DFT results

crystal	symmetry	system	theory	remark	formation energy [eV/atom]	lab value
W$_{5}$VN$_{6}$	P3m1	-	DFT (r2SCAN)	-	-0.28	-
tau-MnAl	P4/mmm	-	hybrid DFT (HSE06)	doubtful	-0.13	MnAl (phase not stated): formation enthalpy = -43.4 kJ/mol, or -0.225 eV/atom
Sr2HfSnO6	P4/mmm	-	DFT (r2SCAN)	-	-3.11	-
SrYMg$_{4}$Pt$_{2}$	Amm2	-	mBEEF	doubtful: it includes the strain energy of another functional's geometry	-0.70	-
Ni$_{3}$PtCu$_{4}$	P2/m	-	DFT (r2SCAN)	-	-0.01	-
TaAu	Cmme	-	DFT (PBEsol)	-	-0.12	-
Sn3Si5C8	P3m1	-	hybrid DFT (HSE06)	doubtful: it includes the strain energy of another functional's geometry	0.73	-
Ir$_{2}$Si$_{3}$	P-4c2	-	DFT (PBEsol)	-	-0.43	-
Au$_{2}$GaSe$_{3}$	Cc	-	MACE-MPA-0 (machine-learned potential)	-	-0.21	-
Hf$_{8}$Ru$_{3}$Zn	P4/mmm	-	DFT (PBEsol)	-	-0.39	-
LuPo	R-3m	-	DFT (PBEsol)	-	-0.71	-
ordered Ge$_{0.25}$Si$_{0.75}$	P-4m2	-	SevenNet-0 (machine-learned potential)	-	0.00	-
CaCuBi	Pnma	-	hybrid DFT (HSE06)	doubtful: it includes the strain energy of another functional's geometry	-0.60	-
FeRh$_{2}$Ga$_{3}$	P4/mmm	-	PET-OMat-S (machine-learned potential)	-	-0.46	-
RuNi$_{2}$Cu$_{2}$	Imm2	-	vdW-DF2	doubtful: it includes the strain energy of another functional's geometry	0.22	-
CsTmO$_{2}$	R-3m	-	OFR2	-	-2.54	-
V$_{2}$Mn$_{3}$CoPb$_{2}$	R3m	-	hybrid DFT (HSE06)	-	0.96	-
ZnAl$_{2}$HfN$_{4}$	Pm	-	MACE-MPA-0+D3(BJ) (machine-learned potential)	-	-1.23	-
LaLuO$_{3}$	P3m1	-	MACE-MPA-0 (machine-learned potential)	-	-3.62	-
Hf$_{2}$Si$_{3}$C$_{2}$Ge$_{3}$	R3m	-	DFT (PBEsol)	-	0.21	-
Y$_{6}$P$_{3}$As$_{2}$Bi	C2/m	-	BEEF-vdW	doubtful: it includes the strain energy of another functional's geometry	-1.44	-
In$_{3}$GeBi	P2$_{1}$/m	-	DFT (r2SCAN)	-	0.10	-
Y$_{4}$SiPTeSe	Imma	C2/m ordering, 100% unlike pairs	DFT (LDA)	doubtful: it includes the strain energy of another functional's geometry	-1.43	-
K8NaLi3P4	Imm2	-	DFT (PBEsol)	-	-0.32	-